At the ωB97M-V//r²SCAN+rVV10 level, the reaction PH3(g) → PH2* + H* (dissociative adsorption; PH2 goes to the Ga atom and H to the N atom) at two bonded surface atoms (bare Ga and bare N) on clean GaN(10-10) (1.32 nm² cell) (remark: not checked against measurements) shows an adsorption energy before reaction, E(adsorbed) − E(separated) of -0.99 eV and a reaction energy with the separated reactants as the zero of energy, to the product of -2.42 eV. According to PBEsol on HSE06 geometries, H_i–B_Al in wurtzite AlN (P63mc) (q = 0, S = 1/2, approximate Cs symmetry) (remark: this charge is never the stable one) has a total aluminum spin population of 0.26 electrons, a total boron spin population of 0.44 electrons, a total hydrogen spin population of 0.03 electrons and a total nitrogen spin population of 0.27 electrons. According to r2SCAN meta-GGA, N on O's site near the interface of SiO2 on Si(001) (0.3 Å deep on the Si side of interface 2, 2 Si bonds at the site) (remark: one site in one model; shallow levels aren't counted) has a thermodynamically stable charge state with the Fermi level at the Si valence band maximum of 0.00 e and a defect charge state with the Fermi level at the Si conduction band edge of -1 e. According to RPBE on r²SCAN geometries, In dissolved in cubic RuTi intermetallic (Pm-3m) (chemical-potential range limited by precipitation of the pure elements or by vacancies forming spontaneously, without other compounds as competing phases) (remark: the same calculation in r2SCAN missed its lab check; this route is in doubt) has an activation energy for Ru-vacancy-mediated diffusion at equilibrium under Ru-rich conditions, referenced to the most stable site of 8.65 eV, a Q (V_Ti mechanism, equilibrium, Ru-rich, from the most stable site) of 4.39 eV, a Q (V_Ru mechanism, equilibrium, Ti-rich, from the most stable site) of 4.79 eV and an activation energy for Ti-vacancy-mediated diffusion at equilibrium under Ti-rich conditions, referenced to the most stable site of 6.46 eV. At the r²SCAN-D4/SMD//B3LYP-D4 level, the edge-site SiF2-Si bond of a Si10 cluster model of H-terminated Si(100), oxidized in water by a H2O2 + NH3 mixture (stepwise oxidation, alternative to the lowest path found, 3 added explicit waters, 1 M preassembled etchant) (remark: this method missed its lab check) shows a ΔG‡(25 °C, largest rise from reactants or any earlier minimum) of 32.2 kJ/mol. At the r2SCAN meta-GGA level, a near-interface F-decorated C_Si defect in the polar-face SiO2/4H-SiC stack (5.8 Å deep in 4H-SiC, interface 1, Si-face (0001) 4H-SiC/SiO2) (remark: one site in one model; includes a wider rearrangement of the stack; not checked against measurements) shows an energy gained by moving F from an interstitial site 7.3 Å into 4H-SiC to the bound site, EF at the valence-band edge of 4H-SiC of 2.05 eV. According to r2SCAN meta-GGA, interstitial O near the interface of HfO2/SiO2 on Si(001) (2.0 Å into the amorphous SiO2 from interface 2, the first interface of SiO2 with HfO2, bonded to 2 Hf + 1 Si at charge -2, Fermi level at the VBM of Si, against O2 molecules) (remark: one site in one model; the defect moves or rebonds away from this site; not checked against measurements) has an E_form(q = -2) of -2.63 eV. At the optB86b-vdW on r²SCAN geometries level, the Ir_N defect in hexagonal tantalum nitride (TaN) (P-6m2) (remark: not checked against measurements) shows a solution energy of Ir relative to bulk Ir and N2 of 10.26 eV. At the HSE06 at r²SCAN's lattice level, the S_O defect in beta-Ga2O3 (C2/m) (q = 0, 3-coordinate O site, point group Cs) shows a defect bond length d_S-Ga (shortest) of 2.181 Å. According to r²SCAN+rVV10, a cluster of 3 manganese atoms on a bare (10-10)-oriented wurtzite ZnO substrate (before reaction with the surface) (remark: this method missed its lab check; rests on an intact structure that is metastable against reacting with the surface) has an energy of the non-flat (heaped or upright) geometry referenced to the flat-lying geometry of 0.37 eV. According to vdW-DF2, Hf(NEtMe)4 adsorbed on bare Ti(0001) (0.64 intact molecules per nm²) (remark: the same calculation in r2SCAN+rVV10 missed its lab check; at best metastable, as a reacted form is lower in r2SCAN+rVV10) has an E_slab+ads − E_slab − E_ads,free of -1.72 eV. At the ωB97M-V//ωB97X-D3(BJ) level, the gas-phase dissociative ionization e⁻ + Te(NHMe)(NEtMe) → Te(NEtMe)⁺ + NHMe + 2 e⁻ (remark: not checked against measurements; a ground state's spin is unsure; spin-contaminated) shows a thermochemical reaction threshold ΔE(0 K) of 9.38 eV. According to r2SCAN meta-GGA, a Ga atom (bonded to 3 O and 1 H; to 4 O without the defect; 1.77 Å from the defect) at an O vacancy holding one H (charge +1; as H on metal; the missing O was bonded to 3 Ga; nearest metals Ga at 1.8 Å, Ga at 2.0 Å, Ga at 2.5 Å, Ga at 3.4 Å and In at 3.6 Å) in amorphous oxide with a metal composition of In:Ga:Zn = 1:4:1 (remark: not checked against measurements; a learned potential made the glass; without the cell's charged background, about 0.2 eV higher per unit of positive charge; with the core hole its sign may differ) has an initial-state ΔBE(Ga 1s) vs. the Ga mean in the defect-free film of 0.56 eV and an initial-state gallium 1s core-electron binding energy minus that of the same atom without the defect of 0.68 eV. According to HSE06 on r²SCAN+rVV10 geometries, 2H-MoSe2 (P63/mmc) with Sb on 6.25% of the Se sites (2.0×10²¹ cm⁻³) (bulk layered crystal, periodic array of neutral dopants, at the undoped r2SCAN+rVV10 lattice, no spin-orbit coupling) (remark: this method missed its lab check) has a theoretical doped-minus-undoped band gap difference using the host-like band edges of -0.152 eV. At the PBEsol (partly with r²SCAN force constants) + T-matrix and Boltzmann transport level, the Ca_Zn defect in rhombohedral zinc indium gallium oxide (ZnInGaO4) (R3m) (single-mode relaxation time approximation, ordered lattice, neutral defects, n_def = 1e20 cm⁻³, T = 300 K) (remark: the same calculation in r2SCAN missed its lab check; the real, disordered material conducts heat much less well) shows a phonon mean free path at 50% cumulative thermal conductivity of 180 nm. According to DFT (PBEsol), hexagonal Co (P63/mmc) ([0001] tensile deformation with full transverse and shear relaxation) (remark: past the first instability in PBEsol) has a total magnetization per 2-atom cell under 12.5% tensile strain of 3.34 μB, a total magnetization per 2-atom cell under 15% tensile strain of 3.37 μB, a total magnetization per 2-atom cell under 17.5% tensile strain of 3.4 μB, a total magnetization per 2-atom cell under 20% tensile strain of 3.43 μB, a total magnetization per 2-atom cell under 22.5% tensile strain of 3.46 μB and a total magnetization per 2-atom cell under 25% tensile strain of 3.48 μB. According to r2SCAN meta-GGA, an O vacancy near the interface of GeO2 on Ge(001) (2.1 Å into the amorphous GeO2 from interface 1, total charge +1, reaction: Ge-H-Ge → Ge-Ge + H on a nearby anion) (remark: one path at one site in one model; the products have a lower arrangement; only H's modes are counted; not checked against measurements) has a forward-barrier shift from zero-point motion with hydrogen of -0.077 eV, a ZPE correction to Ea,fwd with D in place of H of -0.055 eV, a zero-point energy correction to the reverse barrier for hydrogen of -0.173 eV, a zero-point correction to the reverse barrier with deuterium of -0.123 eV, a ΔE_ZPE (reaction, H) of 0.096 eV and a ΔE_ZPE (reaction, D) of 0.068 eV. At the r²SCAN ΔSCF level, V_Zn–V_Zn in cubic ZnSe (charge -2, atom: Se with 1 Se at 2.44 Å and 2 Zn at 2.49 Å, 1.9 Å from the defect) (remark: such values missed their lab check, which had only other elements; less sure, as charge may have moved towards the hole) shows a Se 3d core-level shift (CLS) referenced to the ideal bulk crystal of -0.18 eV and a core-hole screening component of the selenium 3d XPS chemical shift vs. the defect-free crystal of -0.20 eV. According to r2SCAN meta-GGA, diffusion of the Si self-interstitial along the coincidence interface of B20 CoSi(001) with Ru(0001) (surface cell ratio 5:15, misorientation 11.6°, Ru strain ε1 = 2.5%, ε2 = -1.4%) (remark: this method missed its lab check; an idealized interface; the host has moments that may be an artifact; not relaxed in its magnetic state; the defect's lowest form includes an antisite, and might come apart; r2SCAN probably overstates its magnetism; the interface was relaxed in a higher electronic state) has a migration barrier along the easiest direction, referenced to bulk of 1.09 eV. According to rev-vdW-DF2, the reaction SiHCl3* → SiHCl2* + Cl* on Si-terminated Mo3Si(110) precovered with 8.9 Si per nm² (1.35 nm² cell) (remark: not checked against measurements) has a reaction energy relative to isolated adsorbed species, without coadsorbate interactions of -0.83 eV. At the HSE06 ΔSCF on r²SCAN+rVV10 geometries level, a Hf atom (bonded to 4 N, and to O of the surface) of intact adsorbed Hf(NEtMe)4 on (-111)-oriented monoclinic HfO2 with a hydroxylated surface holding 2.3 terminal OH, 2.3 bridged OH and 2.3 H2O per square nanometre (θ = 0.76 nm⁻²) (remark: its lab check passed, but had no case like this; at best metastable, as a reacted form is lower; a bond of the surface opens; less sure for a transition metal in a compound) shows a Hf 4f7/2 relative binding energy (substrate line set to zero) of -0.63 eV. According to PBE0-D3(BJ) on r²SCAN+rVV10 geometries, the reaction Si-C + CH3OH → Si-OCH3 + H-C of one molecule with one Si-C bond in hybrid organosilica glass (SiCOH) with CH2 substituted for one in four bridging oxygens (simulation cell Si32C16O48H32) (attack at the Si of one SiO3C1 unit, 1.84 Å bond picked for low final-state energy, leaving C attached to 2 H and 2 Si at 106°, 111° and 117° to this bond) (remark: the same calculation in r2SCAN+rVV10 missed its lab check on reaction energies; the glass is a bond-switching model) has a net reaction energy E_rxn (reference: molecule in vacuum and empty glass matrix, negative values favorable) of -1.28 eV. At the DFT (PBEsol) level, Re6 cluster on Ta(110) (before reaction with the surface) (remark: the same calculation in r2SCAN+rVV10 missed its lab check) shows an energy of the non-flat (heaped or upright) geometry referenced to the flat-lying geometry of 1.95 eV. At the HSE06 on r²SCAN+rVV10 geometries level, Pca2₁ Hf0.25Zr0.75O2 with 3.12% Ba on cation sites, compensated by vacancies on 1.56% of O sites (fully relaxed, one Zr24Hf7BaO63 SQS, lowest unconstrained polarization switching pathway found for 32 f.u.) shows a theoretical Eg (at the transition state) of 5.3 eV. At the ωB97M-V//r²SCAN+rVV10 level, the ligand transfer F* + GeCl4 → Cl* + GeFCl3, which hands Cl to a top Al atom (originally bonded to 5 F) on α-AlF3(01-12) at its fivefold site (1.92 nm² cell) (remark: not checked against measurements) shows a ΔE of the deepest bound state found vs. the separated reactants of -1.05 eV. According to r²SCAN+rVV10, an F atom (bonded to S; F-S 1.54 Å) of intact adsorbed SF4 on bare alpha-Al2O3 (0001) (θ = 0.73 nm⁻²) (remark: partly dissociated, with a bond stretched by over 18%; at best metastable, as a reacted form is lower) has a vertical distance above the highest heavy atom of the adsorbate-free surface of 2.1 Å. At the B3LYP-D4/C-PCM level, the second intermediate in the aqueous cleavage of the Ge-Ge bond of GeH(OH)2-GeH3 (a cluster model of germanium) by HF2⁻ with NH4⁺ (3 further explicit waters, etchant at 1 mol/L, its parts already together, associative path; at this point: with the bond broken and a new group on the center) shows a Ge–Ge distance to the leaving group of 4.308 Å, a new-bond length d(Ge–F) of 1.779 Å and an angle of the new bond relative to the bond to the leaving group of 75 degrees. At the r²SCAN on r²SCAN+rVV10 geometries level, the reaction Si-O + HBr → Si-Br + H-O of one molecule with one Si-O bond in OSG (SiCOH) with one methyl group per three Si atoms (modeled as Si30C10O55H30) (a single typical 1.62 Å bond between the attacked Si (bound to 4 O) and the leaving O (bound to 2 Si, bond angle 137°)) (remark: barely checked against measurements; the glass is a bond-switching model; probably about 0.2 eV too low, to judge by coupled cluster on molecules; the attacked bond doesn't fully break) shows a transition-state energy relative to the gas-phase molecule and pristine glass of 1.68 eV and a barrier height from the molecule's lowest-energy configuration adjacent to the bond of 1.41 eV. According to r²SCAN ΔSCF on r²SCAN+rVV10 geometries, a C atom (bonded to 3 H and C) of intact adsorbed Pt(MeCp)Me3 on clean (0001) surface of β-Si3N4 (θ = 0.67 nm⁻²) (remark: not checked against measurements; the surface is metastable, as it has a lower form; partly dissociated, with a bond stretched by over 18%; at best metastable, as a reacted form is lower) has a core-level C 1s binding-energy shift (relative to C bonded to 3 H and C in gaseous Pt(MeCp)Me3) of 0.35 eV, an initial-state part of the C 1s shift (relative to C bonded to 3 H and C in gaseous Pt(MeCp)Me3) of 1.18 eV and a final-state (screening) part of the C 1s shift (relative to C bonded to 3 H and C in gaseous Pt(MeCp)Me3) of -0.83 eV. At the harmonic transition-state theory on rev-vdW-DF2 level, the reaction Cu(P(CH3)3)(Cp)* + H* → Cu(P(CH3)3)* + CpH* on Cu(111) (remark: this method missed its lab check on barriers; only an estimate, as no saddle converged) shows a log₁₀(k1/s⁻¹), forward step, per site with θ = 1 for each adsorbed reactant, T = 200 °C of 6.2, a log₁₀(k1/s⁻¹), forward step, per site with θ = 1 for each adsorbed reactant, T = 300 °C of 7.5, a log₁₀(k1/s⁻¹), forward step, per site with θ = 1 for each adsorbed reactant, T = 400 °C of 8.4 and a log10 of the backward rate constant in site⁻¹ s⁻¹ at 300 °C and unit coverages of 9.9. At the RPBE on r²SCAN geometries level, bismuth diffusion via vacancies in tetragonal iridium oxide (IrO2) (P42/mnm) (on the Ir sublattice, in a pair with one Ir vacancy) (remark: not checked against measurements; activation energies built on it missed their lab check) shows a diffusion barrier along [001] of 4.10 eV, an upper bound on the 3D migration barrier of 4.15 eV and a highest saddle-point energy for solute jumps, relative to the most stable solute–vacancy pair of 2.59 eV. At the DD-PBE0 on HSE06 geometries level, Cl on O's site next to Y on Zr's site in monoclinic ZrO2 (P21/c) (charge +1, spin 1/2, on the O site with 3 Zr at a mean 2.09 Å, about C1 symmetry, nucleus: Zr with 6 O at 2.02 to 2.30 Å and 1 Cl at 2.47 Å, 2.3 Å from the atom with the most spin) (remark: this charge is never the stable one; the isotropic part is numerically unsure by about 3 MHz; the isotropic part lacks core polarization) shows an isotropic component of the ⁹¹Zr hyperfine tensor of 7.09 MHz.